Calculated properties

| Crystal | Case | Functional | Remark | Isotropic component of the ¹⁷O hyperfine tensor [MHz] | Smallest-magnitude principal value of the ¹⁷O hyperfine tensor [MHz] | Intermediate-magnitude ¹⁷O A-tensor principal component [MHz] | Oxygen-17 principal hyperfine parameter A of largest magnitude [MHz] |
|---|---|---|---|---|---|---|---|
| low-density a-InGaZnO4 (ρ = 5.24 g/cm³) | O atom (neighbours Ga at 1.83 Å (which has 4 O), Ga at 1.88 Å (3 O), In at 2.09 Å (5 O); 3.16 Å from the defect) at an O vacancy (charge +1; the missing O was bonded to 2 Ga and 2 Zn; nearest metals Ga at 1.7 Å, Zn at 2.1 Å, Zn at 2.3 Å, Ga at 2.6 Å and Zn at 3.5 Å) | r2SCAN | not checked against measurements; a learned potential made the glass; the structure isn't a minimum in HSE06; this form is never the stable one in HSE06 | -37.3 | -29.0 | -29.2 | -53.9 |